DFT (PBE) run on WMo2Si6 (C222), (001) surface, 13.2 Å film finished: workfunction = 4.2 eV
DFT (PBEsol) run on LuNi2B2C (I4/mmm), (100) surface, 6.9 Å film finished: workfunction = 4.4 eV
DFT (PBE) run on IrNiSi2 (Pmn21), (010) surface, 10.5 Å film finished: workfunction = 4.9 eV
r²SCAN+SOC run on TaNbW2S8, nanosheet (remark: doubtful) finished: workfunction = 6.1 eV
PBE+D3 run on ordered Sb2S1.5Te1.5, Vac_Sb^0 (next to 5 S and 1 Te) in a sheet, calculated in a cell of 20 atoms (remark: doubtful) finished: workfunction = 6.4 eV
DFT (PBE) run on Au2AgPd (11-20) surface (P-6m2), slab thickness = 7.2 Å finished: workfunction = 4.8 eV
DFT (PBEsol) run on W5Mo (010) surface (Cmmm), slab thickness = 6.7 Å finished: workfunction = 4.9 eV
DFT (PBE) run on δ-tungsten mononitride (11-20) surface (P-6m2), slab thickness = 10.0 Å finished: workfunction = 4.5 eV [experiment: WN (phase not stated): work function = 5 eV (capacitor top electrode material)]
BLYP run on hexagonal nickel monoselenide (10-10) surface (P63/mmc), slab thickness = 15.8 Å finished: workfunction = 4.9 eV
DFT (PBEsol) run on Ti2NbN3 (100) surface (C2/m), slab thickness = 12.9 Å finished: workfunction = 3.1 eV
DFT (r2SCAN) run on NbNi3 (Pmmn), (100) surface, 4.3 Å film finished: workfunction = 4.8 eV
DFT (r2SCAN) run on LaNi2P2 (100) surface (I4/mmm), slab thickness = 8.0 Å finished: workfunction = 3.9 eV
DFT (r2SCAN) run on AlNbN2 (11-20) surface (R-3m), slab thickness = 7.2 Å finished: workfunction = 3.4 eV
AM05 run on TaPbSe2 (P-6m2), (11-20) surface, 5.1 Å film finished: workfunction = 4.3 eV
DFT (LDA) run on WMoS3Te, Ta substituting for W in a sheet, 16.7% Ta (remark: doubtful) finished: workfunction = 6.0 eV
DFT (PBE) run on WC-type niobium(III) nitride (11-20) surface, slab thickness = 5.9 Å finished: workfunction = 4.0 eV [experiment: NbN (phase not stated): work function = 3.92 eV]
DFT (PBE) run on Sn2GePb (P3m1), (11-20) surface, 6.9 Å film finished: workfunction = 4.2 eV
DFT (PBEsol) run on TaSiC2 (11-20) surface (R3m), slab thickness = 8.0 Å finished: workfunction = 4.2 eV
optB88-vdW run on MgLaAuAl (F-43m), (110) surface, 12.7 Å film finished: workfunction = 3.7 eV
rev-vdW-DF2 run on Pt2Mo-type VNi2 (100) surface (Immm), slab thickness = 7.5 Å finished: workfunction = 4.7 eV
optB88-vdW run on InAlNSb (P3m1), (11-20) surface, 5.8 Å film (remark: doubtful) finished: workfunction = 5.0 eV
AM05 run on PdNiGeSi (100) surface (Pmn21), slab thickness = 3.4 Å finished: workfunction = 4.6 eV
DFT (PBE) run on Si2CGe (11-20) surface (P3m1), slab thickness = 5.1 Å finished: workfunction = 4.9 eV
DFT (PBEsol) run on HfZr2N3 (C2/m), (100) surface, 20.6 Å film finished: workfunction = 2.5 eV
DFT (LDA) run on LuCoTeSe (11-20) surface (P3m1), slab thickness = 5.6 Å finished: workfunction = 4.1 eV
optB88-vdW run on Ti5NbN6 (100) surface (C2/m), slab thickness = 13.5 Å finished: workfunction = 3.6 eV
DFT (PBEsol) run on PdNiIn3 (P3m1), (11-20) surface, 4.4 Å film finished: workfunction = 4.4 eV
vdW-DF run on CoIrSi4 (101) surface (P4/mmm), slab thickness = 9.6 Å finished: workfunction = 5.0 eV
DFT (PBE) run on Ca2AgSi, (010) film, about 8 Å thick (on the ordered crystal's own axes), with Au for the outermost Ag finished: workfunction = 2.9 eV
vdW-DF-C09 run on WMo3Se2Te6, W_Te^0 (site 3 of 6) in a sheet, calculated in a cell of 24 atoms (remark: doubtful) finished: workfunction = 4.8 eV
DFT (r2SCAN) run on Hf2NbTi2C5 (Imm2), (010) surface, 6.7 Å film finished: workfunction = 3.8 eV
vdW-DF-C09 run on chromium(III) tantalate (100) surface (Cmmm), slab thickness = 12.9 Å finished: workfunction = 5.0 eV